First-principles data

Calculations on B on N's site in h-BN in P63/mmc (at the measured lattice, charge +1, spin 1/2, about C1 symmetry, nucleus: B with 3 N at 1.44 to 1.47 Å, 4.14 Å from the atom with the most spin) with PBEsol on HSE06 geometries (remark: the state is in doubt) yield an isotropic ¹¹B hyperfine coupling a of 7.38 MHz, an axial ¹¹B hyperfine coupling b (A∥ = a + 2b) of 1.51 MHz, a quadrupole coupling eQVzz/h of ¹¹B of 3.34 MHz and a net spin on the atom (in its Voronoi cell) of 0.011 electrons.